Simulation summary

PbGe4O9 (C2) (+1.2% uniaxial strain along [100]) was studied in r²SCAN, where its longest distance from Ge to its first shell of neighbours equals 1.937 Å and its mean transverse strain equals -0.344 %.

IrPd₂Ge₄ (P1̄) was studied in r²SCAN, where its longest distance from Ge to its first shell of neighbours equals 2.654 Å.

Ge₆SSe₃Te₂ (P3m1) ((0001) biaxial strain, ε = +1%) was studied in HSE (remark: doubtful: the result may have an error that comes from the set-up or the analysis), where its longest distance from Ge to its first shell of neighbours equals 3.118 Å.

Zr₄Ir₄Si₃Ge (Pm) (uniaxial [100] strain of -3%) was studied in r²SCAN, where its longest distance from Ge to its first shell of neighbours equals 2.829 Å and its mean transverse strain equals 0.863 %.

Within r²SCAN, Ge₃Si₄C₃ (Cm) (under 8 GPa) (remark: doubtful: the cell's symmetry or starting geometry may have kept it from a lower structure) is found to have a longest distance from Ge to its first shell of neighbours of 2.419 Å and a change in volume of -6.986 %.

SnGeSeTe (Pm) ((001) biaxial strain, ε = -3%) was studied in r2SCAN+rVV10, where its longest distance from Ge to its first shell of neighbours equals 2.740 Å and its strain normal to the (001) plane equals 1.433 %.

Ca₂CuGe₂ (C2/m) (uniaxial [100] strain of +1%) was studied in r²SCAN, where its longest distance from Ge to its first shell of neighbours equals 3.269 Å and its mean transverse strain equals -0.200 %.

Within r²SCAN, PbGe2Si5 (Pmm2) (at 2 GPa) is found to have a longest distance from Ge to its first shell of neighbours of 2.405 Å and a change in volume of -2.417 %.

Within r²SCAN, Pd8AuGe2 (C2/m) (-1.5% biaxial strain in the (001) plane) is found to have a longest distance from Ge to its first shell of neighbours of 2.692 Å and a strain normal to the (001) plane of 1.876 %.

Within GGA-PBEsol, SnSi₆C₃Ge₄ (Cm) (uniaxial [100] strain of +0.75%) is found to have a longest distance from Ge to its first shell of neighbours of 2.769 Å.

ZrNb₂Ti₃Ge₂Si (Amm2) was studied in r²SCAN, where its longest distance from Ge to its first shell of neighbours equals 2.812 Å.

Ge₅Si₄C (Imm2) ((001) biaxial strain, ε = -0.5%) was studied in r²SCAN, where its longest distance from Ge to its first shell of neighbours equals 2.395 Å and its strain normal to the (001) plane equals 0.348 %.

Within r²SCAN, GeSiC (Ima2) (under 1.5 GPa) is found to have a longest distance from Ge to its first shell of neighbours of 2.148 Å and a change in volume of -1.423 %.

Within HSE06+D3, GeIBr₂ (C2/m) (under 3 GPa) is found to have a longest distance from Ge to its first shell of neighbours of 2.469 Å and a change in volume of -24.14 %.

Ag₃GeS₄ (Pmn2₁) (uniaxial [001] strain of +1%) was studied in r²SCAN, where its longest distance from Ge to its first shell of neighbours equals 2.238 Å and its mean transverse strain equals -0.422 %.

Within r²SCAN, Hf₂PtGe (P2₁/m) ((001) biaxial strain, ε = +0.5%) is found to have a longest distance from Ge to its first shell of neighbours of 3.064 Å and a strain normal to the (001) plane of -0.587 %.

Within r²SCAN, Mg₂Ge (Pnma) ((001) biaxial strain, ε = -0.8%) is found to have a longest distance from Ge to its first shell of neighbours of 3.076 Å and a strain normal to the (001) plane of 0.337 %.

Within r²SCAN, Ti₂Pd₃NiGe₃ (Amm2) ((001) biaxial strain, ε = +1.5%) is found to have a longest distance from Ge to its first shell of neighbours of 2.855 Å and a strain normal to the (001) plane of -1.421 %.

Within HSE06+D3, GeH₃Cl (Cmc2₁) (under 3 GPa) is found to have a longest distance from Ge to its first shell of neighbours of 1.507 Å and a change in volume of -21.02 %.

RuNi₃Ge₂Si₂ (Amm2) (uniaxial [010] strain of -1%) was studied in r²SCAN, where its longest distance from Ge to its first shell of neighbours equals 2.778 Å and its mean transverse strain equals 0.463 %.

Ge₆TeSe₃S₂ (P1) ((001) biaxial strain, ε = -1%) was studied in GGA-PBEsol, where its longest distance from Ge to its first shell of neighbours equals 3.170 Å and its strain normal to the (001) plane equals 0.686 %.

FeCo₃Ge (Cmcm) was studied in r²SCAN, where its longest distance from Ge to its first shell of neighbours equals 2.469 Å.

Within HSE, SnGeSi8 (Imm2) (-1% uniaxial strain along [001]) is found to have a longest distance from Ge to its first shell of neighbours of 2.404 Å and a mean transverse strain of 0.277 %.

orthorhombic Cu₂GeSe₃ (Imm2) was studied in r²SCAN, where its longest distance from Ge to its first shell of neighbours equals 2.505 Å.